DFT results

Q: What does RPBE ΔSCF on r²SCAN+rVV10 geometries give for a surface Al atom (bonded to 6 Ni and 3 Al, and to Cl and W of the adsorbate; 0.1 Å above the adsorbate-free surface's top heavy atom) beside intact adsorbed WCl6 on bare NiAl(110) surface (adsorption density 1.08 nm⁻²) (remark: its lab check passed, but had no case like this; partly dissociated, with a bond stretched by over 18%; may be in another magnetic state; its calibration, in a metal, may not carry over; at best metastable, as a reacted form is lower)?
A: The Al 2p3/2 core-level binding energy relative to E$_{F}$ (calibrated against one experimental peak) is 72.85 eV.

Q: What does r²SCAN+rVV10 give for a neutral Sb atom on N's site in clean (10-10) face of GaN (1.32 nm² supercell) (remark: includes a rearrangement of the surface)?
A: The Sb Bader charge, second atomic layer is -0.05 e and the Bader charge of Sb in the third atomic layer is -0.74 e.

Q: What does r²SCAN on HSE06 geometries give for the Ca–Zr complex (Ca$_{\mathrm{Y}}$–Zr$_{\mathrm{Y}}$) in cubic Y$_{2}$O$_{3}$ (charge -1, spin 1/2, on the Y site with 6 O at a mean 2.28 Å and the Y site with 6 O at a mean 2.28 Å, about C1 symmetry, nucleus: O with 1 Zr at 2.15 Å and 3 Y at 2.25 to 2.32 Å, 2.15 Å from the atom with the most spin)?
A: The ¹⁷O quadrupole coupling constant is -1.37 MHz and the integrated spin magnetization in the atom's Voronoi volume is 0.076 electrons.

Q: What does RPBE//r²SCAN+rVV10 give for the reaction Zn* + 2 F* + CF3COOH(g) → Zn vacancy + ZnF(CF3COO)(g) + HF(g) at a top Zn atom (originally bonded to 5 F) on (110) ZnF$_{2}$ surface (1.65 nm² supercell) (remark: r2SCAN+rVV10 missed its lab check on which materials etch)?
A: The energy of the overall reaction per atom removed is 1.84 eV.

Q: What does harmonic transition-state theory on RPBE//rev-vdW-DF2 give for (CH$_{3}$)$_{3}$CNH$_{2}$* → CH$_{3}$C(CH$_{2}$)(CH$_{3}$)NH$_{2}$* + H* on Rh(111) already carrying 9.9 × 10¹⁴ F adatoms/cm² (supercell area of 1.01 nm²) (remark: may be too fast, as any rise to the separated fragments isn't counted)?
A: The log10 k$_{fwd}$ (s⁻¹) at 200 °C is 3.3, the log10 k$_{fwd}$ (s⁻¹) at 300 °C is 4.9 and the log10 k$_{fwd}$ (s⁻¹) at 400 °C is 6.1.

Q: What does LAK on r²SCAN geometries give for an O atom (bonded to 2 Ga and 1 Zn; 3.46 Å from the defect) at an O vacancy (charge +2; the missing O was bonded to 2 Ga and 1 Zn; nearest metals Ga at 1.7 Å, Ga at 2.0 Å, Zn at 2.3 Å, Ga at 2.6 Å and Ga at 2.7 Å) in amorphous Ga-Zn mixed oxide with a molar Ga-to-Zn ratio of 1:1 (remark: such values missed their lab check; a learned potential made the glass)?
A: The C_Q(¹⁷O) is -3.40 MHz.

Q: What does ωB97M-V/SMD//B3LYP-D4 give for the fourth transition state in the aqueous cleavage of the Si-N bond of Si(NH2)F2-N(SiH3)2 (a cluster model of silicon nitride) by OH⁻ with N(CH3)4⁺ (3 further explicit waters, etchant at 1 mol/L, its parts already together, associative path; at this point: Si-N breaks)?
A: The WBI of the Si–N bond to the leaving group is 0.16, the charge of the central Si in Knizia's intrinsic atomic orbital scheme is 1.89 e and the IAO charge on the leaving N is -1.17 e.

Task: estimate the r²SCAN+rVV10 result for a supported Re_3 cluster on a single layer of WS$_{2}$ (lowest in energy among the flat-lying isomers) (remark: the program warned about an electronic state).
Answer: shortest Re-Re bond length in the cluster 2.29 Å, shortest distance to a surface S atom 2.27 Å, cluster charge by Bader (QTAIM) partitioning 0.77 e, net Hirshfeld spin moment of the cluster 3.1 Bohr magnetons and adhesion energy of the cluster to the support, without cluster relaxation energy (positive = attractive) 3.06 eV

Q: What does r2SCAN give for a Br atom occupying an O lattice site in MgAl$_{2}$O$_{4}$ spinel?
A: The bromine Bader net charge at a total defect charge of +2 is -0.63 e and the bromine Bader net charge at a total defect charge of +1 is -0.87 e.

Task: estimate the LAK on r²SCAN geometries result for an O atom (bonded to 3 Ga; 1.85 Å from the defect) at an O vacancy (charge +2; the missing O was bonded to 3 Ga; nearest metals Ga at 1.8 Å, Ga at 1.9 Å, Ga at 2.6 Å, Ga at 3.2 Å and Ga at 3.3 Å) in amorphous Ga-Zn mixed oxide with a molar Ga-to-Zn ratio of 5:1 (remark: such values missed their lab check; a learned potential made the glass; includes a lasting rearrangement of the glass).
Answer: C_Q(¹⁷O) 5.10 MHz

Task: estimate the r2SCAN result for the recoil ejection of SiF(OH) from the surface of reconstructed amorphous SiO$_{2}$ with free OH, plus 0.7 HF per nm² (outward momentum normal to the surface imparted to the entire SiF(OH) moiety, attached via 2 Si–O bonds with its Si lying 1.39 Å beneath the topmost atom, 1.45 nm² simulation cell, 0 K) (remark: not checked against measurements; a learned potential made the glass).
Answer: energy cost of removing a neutral SiF(OH) group with both fragment and surface held rigid 11.03 eV

Task: estimate the TASK on r²SCAN geometries result for Sn-doped GaN (P63mc, 6.25% of N sites substituted, 2.7×10²¹ cm⁻³) (non-SOC calculation, ordered array of neutral impurities, host at its undoped r2SCAN lattice constants) (remark: not checked against measurements).
Answer: calculated centroid of the majority-spin Sn p-derived in-gap level, measured from the valence band maximum 1.24 eV, calculated lower edge of the majority-spin Sn p in-gap level relative to the valence band maximum 0.64 eV, calculated E$_{top}$ of the majority-spin Sn p gap level − E$_{VBM}$ 1.73 eV, fractional occupation of the in-gap Sn p level in the majority spin channel 100 % and percentage of the majority-spin Sn p in-gap level residing on the Sn atom 35 %